DFT results

[BEEF-vdW] RhCu2Al3 [P-3m1]: mean atomic volume = 13.5 Å³ per atom
[DFT-PBEsol] tetragonal UNiGa5 [P4/mmm, no. 123] (remark: not the ground state): ρ = 9.175 g/cm³, mean distance to the closest neighbouring atom = 2.594 Å, length of lattice vector a = 4.180 Å, length of lattice vector c = 6.684 Å, Ni-site bond length averaged over the 8 nearest neighbours = 2.465 Å [measured: a = 4.237, c = 6.785 Å (HoGa5Co type)]
[DFT (r2SCAN)] orthorhombic ScNiO3 [Pnma, no. 62]: magnetic moment per atom = 0.20 μ_B/atom
[DFT (LDA)] hexagonal Co4PdRu3 [P-6m2, no. 187] (remark: not the ground state): density of electronic states g(E) within roughly 0.2 eV on either side of the Fermi level = 1.359 states/eV per atom, near-E_F spin polarization = 6.56 %, maximum local spin moment = 1.352 μ_B